Simulation summary

r²SCAN+rVV10 on rev-vdW-DF2 geometries run on bare (111)-oriented copper surface, ordered monolayer of the carboxylic acid C3H6O2 (R-COOH → RCOO* + ½ H2, R = ethyl), surface density 4.55 molecules per nm², 1 in each cell (remark: this kind of calculation missed its lab check; such changes were mostly too negative) finished: coating-induced work function change = -1.12 eV
r²SCAN+rVV10 on rev-vdW-DF2 geometries run on bare Mo(110), ordered monolayer of the phosphonic acid C10H6F17O3P (R-PO(OH)2 → RPO3H* + ½ H2, R = 1H,1H,2H,2H-perfluorodecyl), 2.86 molecules per nm², 1 per cell (remark: this kind of calculation missed its lab check; such changes were mostly too negative) finished: coating-induced work function change = -0.90 eV